DFT results

crystal  symmetry  case  functional  remark  result
monoclinic O2Zr  P2_1/c, No. 14  La_Zr-H_i complex, charge +1, spin 1/2, about C1 symmetry, nucleus: Zr with 7 O at 2.01 to 2.37 Å, 2.13 Å from the atom with the most spin  r²SCAN on HSE06 geometries  a lower, rearranged state exists; the isotropic part lacks core polarization; in a test radical the isotropic part was over 25% off the all-electron value  axial hyperfine parameter b of ⁹¹Zr (defined by A∥ = a + 2b) -1.33 MHz
SiO2 (amorphous, low density)  -  reaction Si-O + H2 → Si-H + H-O of one molecule with one Si-O bond, one representative site, d(Si–O) = 1.61 Å, ∠Si–O–Si = 125°, attacked Si bound to 4 O, leaving O to 2 Si  transition-state theory on r²SCAN+rVV10  not checked against measurements; the glass is a bond-switching model; leaves out any barrier to the bond's final parting; no tunnelling or back reaction  pre-exponential factor including the ZPE term at 25 °C (log10 of the value in s⁻¹) 11.0; log10 of the rate constant in s⁻¹ from the pre-reaction complex at 400 °C -8.7; log₁₀ k_eff (effective rate per bond in s⁻¹, equilibrium with 1 bar gas, 400 °C) -13.6; pre-exponential factor including the ZPE term at 400 °C (log10 of the value in s⁻¹) 11.1; log10 of the rate constant in s⁻¹ from the pre-reaction complex at 900 °C -0.4; log₁₀ k_eff (effective rate per bond in s⁻¹, equilibrium with 1 bar gas, 900 °C) -5.1